Simulation summary

* CH4 on an amorphous SiO2 film surface with [OH] = 4.1 nm⁻², undissociated, 0.69 molecules/nm²: CCSD(T)-corrected RPA+rSE//r2SCAN+rVV10 (remark: this method missed its lab check; one small patch, and a learned potential made the glass; the surface is metastable, as it has a lower form) adsorption energy (negative if bound) -0.18 eV
* HBr on the (110) surface of molybdenum: rev-vdW-DF2 (remark: this method missed its lab check) adsorption energy (negative if bound) -0.52 eV
* adsorbed H2 on a bare α-Al2O3 (0001) surface, undissociated, 0.73 molecules/nm²: RPBE-D3//r2SCAN+rVV10 adsorption energy (negative if bound) -0.16 eV
* O3 adsorbed on hydroxylated monoclinic HfO2(-111), with 2.3 terminal OH, 2.3 bridging OH and 2.3 H2O per nm², coverage 0.76 per nm², intact: RPBE-D3//r2SCAN+rVV10 (remark: not checked against measurements) adsorption energy (negative if bound) -0.40 eV
* EtCpH adsorbed on Ru(10-11), EtCpH: 1-ethylcyclopentadiene: rev-vdW-DF2 (remark: this method missed its lab check) adsorption energy (negative if bound) -2.88 eV, formation energy (against CH4(g) and H2(g)) 4.23 eV
* pyridine adsorbed on bare β-Si3N4(0001), undissociated, 0.67 molecules/nm²: HSE06-D3//r2SCAN+rVV10 (remark: not checked against measurements; the surface is metastable, as it has a lower form) adsorption energy (negative if bound) -5.54 eV
* tBuNH2 adsorbed on Si(100)-(2×1), with one H on each dimer atom, undissociated, 0.85 molecules/nm²: r2SCAN+rVV10 (remark: not checked against measurements) adsorption energy (negative if bound) -0.32 eV
* CF3 adsorbed on bare NiAl(110), coverage 1.08 per nm², intact: rev-vdW-DF2 (remark: the same calculation in r2SCAN+rVV10 missed its lab check; at best metastable, as a reacted form is lower in r2SCAN+rVV10) adsorption energy (negative if bound) -1.63 eV
* Rh(111) with adsorbed cyclo-CH(CH2CH3)CH2CH2CH2CH2: rev-vdW-DF2 (remark: this method missed its lab check) adsorption energy (negative if bound) -0.88 eV, formation energy (against CH4(g) and H2(g)) 3.76 eV
* SiMe3(NEt2) adsorbed on bare Cu(111), undissociated, 1.14 molecules/nm²: rev-vdW-DF2 (remark: the same calculation in r2SCAN+rVV10 missed its lab check) adsorption energy (negative if bound) -0.71 eV
* SiMe3(OH) adsorbed on hydroxylated anatase TiO2(001), with 4.7 terminal OH per nm², coverage 0.78 per nm², intact: rev-vdW-DF2//r2SCAN+rVV10 (remark: not checked against measurements; the real surface's reconstruction is left out) adsorption energy (negative if bound) -0.90 eV
* adsorbed (CH3)3CNH2 on Si-terminated Mo5Si3(110): r2SCAN+rVV10//rev-vdW-DF2 (remark: the same calculation in rev-vdW-DF2 missed its lab check) adsorption energy (negative if bound) -1.12 eV, formation energy (against CH4(g), NH3(g) and H2(g)) 1.81 eV